{"formula": "NiSi", "sg": "Pnma", "case": "dissolved Na, rich limits set by the pure elements or spontaneous vacancies, ignoring other compounds", "xc": "DFT (r2SCAN)", "remark": "not checked against measurements", "activation energy for interstitial diffusion at equilibrium under Ni-rich conditions, referenced to the most stable site [eV]": 4.86, "activation energy for interstitial diffusion at equilibrium under Si-rich conditions, referenced to the most stable site [eV]": 3.91}
{"formula": "4H-SiC (P63mc) with Sn on 2.78% of the C sites (1.3×10²¹ cm⁻³)", "case": "periodic array of neutral dopants, site beside 4 Si (hexagonal), at the undoped r2SCAN lattice, site symmetry 3m, no spin-orbit coupling", "xc": "HSE06 on r2SCAN geometries", "remark": "not checked against measurements; another form is close in energy, and other methods may prefer it; the valence band edge is ill-defined", "computed mean energy of the second-lowest impurity band in the gap (above the valence band edge) [eV]": 0.76, "computed bottom of the second-lowest impurity band in the gap (above the valence band edge) [eV]": 0.54, "computed top of the second-lowest impurity band in the gap (above the valence band edge) [eV]": 1.41, "filling of the second-lowest impurity band in the gap [%]": 100, "share on Sn of the second-lowest impurity band in the gap [%]": 33, "share on Sn's neighbors of the second-lowest impurity band in the gap [%]": 20}
{"formula": "Si(111) surface with each topmost Si atom bonded to one H atom", "case": "etch step (*Si)GeH2(OH) + H2O(g) → *SiH + GeH2(OH)2(g) (H2O breaking the last Ge-Si back bond), lateral cell size: 1.15 nm²", "xc": "transition-state theory on HSE06-D3(BJ)//r2SCAN+rVV10 with a ωB97M-V cluster correction", "remark": "r2SCAN+rVV10 missed its lab check on barriers; the reference surface relaxed to a lower form", "log base 10 of the number of barrier crossings per second per open site from the gas at 25 °C and 1 Torr": -23.9, "log base 10 of the number of barrier crossings per second per open site from the gas at 250 °C and 1 Torr": -12.7, "log base 10 of the number of barrier crossings per second per open site from the gas at 600 °C and 1 Torr": -6.6, "log₁₀[k(25 °C)/s⁻¹] for reaction from the adsorbed complex": -19.3, "log₁₀[k(250 °C)/s⁻¹] for reaction from the adsorbed complex": -6.2, "log₁₀[k(600 °C)/s⁻¹] for reaction from the adsorbed complex": 0.8}
{"formula": "the reaction Ni(dmap)* + O* → Ni(CH3N(CH3)CH2C(CH3)O)* + OH* on Ni(111)", "case": "dmap: 1-dimethylamino-2-propoxide", "xc": "r2SCAN+rVV10//rev-vdW-DF2", "remark": "the same calculation in rev-vdW-DF2 missed its lab check", "activation energy Ea (reference: reactants adsorbed separately) [eV]": 1.11}
{"formula": "fragmentation of surface-bound Ir(cyclo[CCHCHCHCH])(cod) into Ir(cod) and cyclo[CCHCHCHCH] adsorbates on iridium (111)", "case": "cod: 1,5-cyclooctadiene", "xc": "rev-vdW-DF2", "remark": "this method missed its lab check; the saddle has no imaginary mode on a rigid slab", "reaction barrier measured from the adsorbed reactant [eV]": 0.65}
{"formula": "amorphous In-Ga-Zn oxide (In:Ga:Zn = 4:2:3)", "case": "O atom (bonded to 2 In and 1 Zn; 2.92 Å from the defect) at an O vacancy holding one H (charge +1; as H on metal; the missing O was bonded to 1 In, 1 Ga and 2 Zn; nearest metals Ga at 1.7 Å, Zn at 2.1 Å, In at 2.5 Å, Zn at 2.8 Å and Zn at 3.5 Å)", "xc": "DFT (r2SCAN)", "remark": "not checked against measurements; a learned potential made the glass; without the cell's charged background, about 0.2 eV higher per unit of positive charge; with the core hole its sign may differ", "initial-state contribution to the O 1s binding energy shift from the average over O atoms in the defect-free film [eV]": -0.11, "O 1s binding energy shift in the initial-state approximation, relative to the same atom without the defect [eV]": 0.22}
{"formula": "gaseous MoF3Cl", "case": "name: chlorotrifluoromolybdenum", "xc": "ωB97M-V//ωB97X-D3(BJ)", "Mo 4d component of the MO hosting the attached electron after geometry relaxation of the anion [%]": 75, "F 2p component of the MO hosting the attached electron after geometry relaxation of the anion [%]": 20, "excess-electron orbital weight outside the occupied free-atom shells (relaxed anion) [%]": 4, "root-mean-square orbital radius r_rms of the excess electron (relaxed anion) [Å]": 1.2}
{"formula": "cubic ruthenium monosilicide (RuSi)", "sg": "Pm-3m", "case": "Al at the Si position (AlSi)", "xc": "DFT (r2SCAN)", "remark": "not checked against measurements", "formation energy relative to the most stable Al site in the extreme Ru-rich limit, where a native defect has zero formation energy [eV]": 0.00, "formation energy relative to the most stable Al site in the extreme Si-rich limit, where a native defect has zero formation energy [eV]": 0.00, "relative formation energy of Al (most stable site = 0) at chemical potentials midway between the two limits [eV]": 0.00}
{"formula": "low-density amorphous InGaZnO4 (5.53 g/cm³) with one O atom replaced by F", "case": "on a threefold O site with Zn (1.84, 1.87 Å) and In (2.11 Å) neighbors in the defect-free host, Fermi energy at the conduction band edge, with respect to ½F2 and ½O2", "xc": "DD-PBE0", "remark": "a learned potential made the glass; not checked against measurements; one site in one model; may include the glass's own relaxation; includes a lasting rearrangement of the glass", "formation energy in charge state +1 [eV]": -0.83}
{"formula": "clean Si(001)-(2×1)", "case": "reaction NH3(g) → NH2* + H* (dissociative adsorption) at the two atoms of one dimer (bare Ge and bare Ge), 2.36 nm² simulation cell", "xc": "RPBE//r2SCAN+rVV10", "remark": "r2SCAN+rVV10 missed its lab check on barriers", "ETS relative to separated reactants [eV]": 0.69, "reverse barrier [eV]": 1.10}
{"formula": "gas-phase reaction InBr3 + H2S → InBr2(SH) + HBr", "xc": "CCSD(T)//PBE0-D3(BJ)", "remark": "not checked against measurements", "ΔH(298 K) of reaction [kJ/mol]": 36.1}
{"formula": "bare Mo(110)", "case": "(diisopropylamino)silane adsorbed on a full inhibitor layer of (dimethylamino)trimethylsilane (bound by SiMe3(NMe2) → SiC5H14N* + ½ H2; 2.0 per nm²), 1.54 nm² cell, gas at 10 Pa", "xc": "transition-state theory on r2SCAN+rVV10", "remark": "not checked against measurements; its electronic state is in doubt; with estimated vibrations", "log10 θeq of the intact molecule at 250 °C, neglecting reactions": -10.5}
{"formula": "adsorbate-free Ru(0001)", "case": "Ru atom (in O2Ru; bonded to 2 O, and to 2 Ru of the surface) of reacted RuO4 (split into O2Ru (on Ru) and 2 × O (on Ru)), θ = 0.99 nm⁻²", "xc": "r2SCAN ΔSCF on r2SCAN+rVV10 geometries", "remark": "not checked against measurements; other products may be lower; less sure for a transition metal in a compound", "ΔEB(Ru 3d5/2) relative to Ru bound to 4 O in RuO4(g), with the adsorbate-free work function φ added to the Fermi-referenced EB [eV]": -9.45, "Ru 3d5/2 BE shift due to initial-state effects, relative to Ru with bonds to 4 O in RuO4 vapor, with the adsorbate-free surface's WF added [eV]": -5.22, "screening contribution to the Ru 3d5/2 binding energy shift with respect to Ru bound to 4 O in gaseous RuO4, with the work function of the adsorbate-free surface added [eV]": -4.23}
{"formula": "amorphous SiO2 surface with an OH density of 4.1 nm⁻²", "case": "reaction O-[C4H12NSi]* + MoO2Cl2 → O-MoOCl2(O[C4H12NSi])* at a full inhibitor layer of bis(dimethylamino)dimethylsilane (bound by SiMe2(NMe2)2 + H* → SiC4H12N* + C2H7N; 2.1 per nm²), less one molecule per cell,, 1.45 nm² supercell, gas pressure 10 Pa", "xc": "transition-state theory on rev-vdW-DF2//r2SCAN+rVV10", "remark": "not checked against measurements; from a constrained structure, not a true saddle; one patch of a glass that a learned potential made; the reference layer relaxed to a lower form; the slab has a lower form; with estimated vibrations", "log10 of the rate constant from the adsorbed state in s⁻¹ at 400 °C": 0.7}
{"formula": "free-standing (010) slab of polar orthorhombic (Pca21) ZrO2 with 4 cation layers", "case": "bulk P along [001], H2O surface density of 2 per 27 Å² on each of the two faces", "xc": "r2SCAN+rVV10", "remark": "not checked against measurements; it may have no barrier to the lower form; sensitive to the arrangement of H; only metastable; the k-mesh can miss a band edge", "ionisation energy I (mean of top and bottom faces) [eV]": 7.29, "mean electron affinity of the two faces [eV]": 2.73, "computed band-gap energy (counting any surface states) [eV]": 4.56}
{"formula": "gaseous MnO2F", "case": "name: fluorodioxomanganese", "xc": "PBE0-D3(BJ)//ωB97X-D3(BJ)", "remark": "not checked against measurements; the double hybrid and the other functionals disagree; a ground state's spin is unsure", "vertical ionization energy [eV]": 11.74, "adiabatic electron affinity EA_ad [eV]": 3.34}